Bi2Al4O9 [Pbam, No. 55], point defect Ru_{Bi}, 1 in 4; LDA+SOC; net magnetic moment of the simulation cell (spin only) 0.915 μB; maximum site-projected spin moment 0.650 μB; highest atom-resolved orbital moment mL in absolute value 0.519 μB
In3GaTeSe3 [R3m, No. 160], point defect Sn_{Ga}, 1 in 4; HSE06+D3(BJ) (remark: doubtful); net magnetic moment of the simulation cell (spin only) 0.250 μB; maximum site-projected spin moment 0.049 μB
Sr2SnO4 [P42/ncm, No. 138], point defect Gd_{Sr}, 1 in 8; PBEsol (remark: doubtful); net magnetic moment of the simulation cell (spin only) 6.785 μB; maximum site-projected spin moment 6.787 μB
MnC2N2S2 [P-1, No. 2], point defect V_{S}×, 28-atom cell; rev-vdW-DF2; net magnetic moment of the simulation cell (spin only) 0.000 μB; maximum site-projected spin moment 4.255 μB
SrGa2B2O7 [Cmcm, No. 63], point defect Ga_{i}×, 48-atom cell; PBEsol; net magnetic moment of the simulation cell (spin only) 1 μB; maximum site-projected spin moment 0.126 μB
CaCuPtO4 [Imma, No. 74], point defect Cl_{O} (4-fold site), 1 in 16; PBEsol (remark: doubtful: the moment doesn't fit the electron count, so bands are partly filled on this k-mesh); net magnetic moment of the simulation cell (spin only) 1.371 μB; maximum site-projected spin moment 0.389 μB
Si, point defect Cd_{Si}, 1 in 54; r²SCAN (remark: doubtful: the moment doesn't fit the electron count, so bands are partly filled on this k-mesh); net magnetic moment of the simulation cell (spin only) 1.25 μB; maximum site-projected spin moment 0.088 μB
wolframite-type InVO4 [P2/c, No. 13], point defect Be_{In}, 1 in 4; PBEsol+U+SOC; net magnetic moment of the simulation cell (spin only) 1 μB; maximum site-projected spin moment 0.509 μB; highest atom-resolved orbital moment mL in absolute value 0.003 μB
LiNbO2 [P63/mmc, No. 194], point defect Ru_{Li}, 1 in 8; WC; net magnetic moment of the simulation cell (spin only) 1 μB; maximum site-projected spin moment 0.712 μB
Na2CdGeSe4 [I-4, No. 82], point defect Sb_{Ge}, 1 in 4; r²SCAN+D3(BJ); net magnetic moment of the simulation cell (spin only) 1 μB; maximum site-projected spin moment 0.150 μB
orthorhombic CuGeO3 [Pmma], Sn substituting for Cu, 1 in 6; r²SCAN+rVV10 (remark: not the ground state; doubtful: the moment doesn't fit the electron count, so bands are partly filled on this k-mesh); net magnetic moment of the simulation cell (spin only) 3.167 μB; maximum site-projected spin moment 0.555 μB
Mg2Al3GaO8 [Cm, No. 8], point defect V_{Al}× (4-fold site), 56-atom cell; PBEsol; net magnetic moment of the simulation cell (spin only) 3 μB; maximum site-projected spin moment 0.405 μB
chalcopyrite CdSiAs2 [I-42d], Ni substituting for Cd, 1 in 8; PBEsol (remark: doubtful: the moment doesn't fit the electron count, so bands are partly filled on this k-mesh); net magnetic moment of the simulation cell (spin only) 1.188 μB; maximum site-projected spin moment 0.541 μB
AgBC4N4 [P-43m, No. 215], point defect Zn_{Ag}, 14.3% Zn; r²SCAN+rVV10; net magnetic moment of the simulation cell (spin only) 1 μB; maximum site-projected spin moment 0.040 μB
ZrNb3O6 [R-3, No. 148], point defect W_{Nb}, 1 in 12; r²SCAN; net magnetic moment of the simulation cell (spin only) 1 μB; maximum site-projected spin moment 0.266 μB
V2Cl3Br3 [P-62m, No. 189], point defect Mg_{V}, 1 in 6; HSE06+D3(BJ); net magnetic moment of the simulation cell (spin only) 9 μB; maximum site-projected spin moment 1.919 μB
rhombohedral beta-CuCNS, point defect B_{C}, 1 in 13; PBEsol (remark: doubtful); net magnetic moment of the simulation cell (spin only) 0.496 μB; maximum site-projected spin moment 0.079 μB
ferroelectric RbH2PO4 [Fdd2], neutral H vacancy, 32-atom cell; SCAN; net magnetic moment of the simulation cell (spin only) 1 μB; maximum site-projected spin moment 0.516 μB
Cd4SSe3 [Pm, No. 6], point defect Cd_{i}×, 32-atom cell; r²SCAN; net magnetic moment of the simulation cell (spin only) 0.073 μB; maximum site-projected spin moment 0.022 μB
SrTaF7 [P21/m, No. 11], point defect Se_{F} (site 3 of 5), 1 in 28; r²SCAN; net magnetic moment of the simulation cell (spin only) 1 μB; maximum site-projected spin moment 0.661 μB
CaSbO4 [P-1], F substituting for O (site 2 of 4), 1 in 16; r²SCAN; net magnetic moment of the simulation cell (spin only) 1 μB; maximum site-projected spin moment 0.187 μB
y-Y2Si2O7, point defect Cr_{Si} (site 2 of 2), 1 in 8; PBEsol; net magnetic moment of the simulation cell (spin only) 2 μB
1T-HfS2 [P-3m1, No. 164], point defect Gd_{Hf}, 1 in 9; rVV10+SOC (remark: doubtful); net magnetic moment of the simulation cell (spin only) 6.909 μB; maximum site-projected spin moment 6.699 μB; highest atom-resolved orbital moment mL in absolute value 0.031 μB
Rb2CrF5 [P4/mmm, No. 123], point defect V_{Cr}×, 32-atom cell; r²SCAN (remark: doubtful: the moment doesn't fit the electron count, so bands are partly filled on this k-mesh); net magnetic moment of the simulation cell (spin only) 1.591 μB; maximum site-projected spin moment 1.893 μB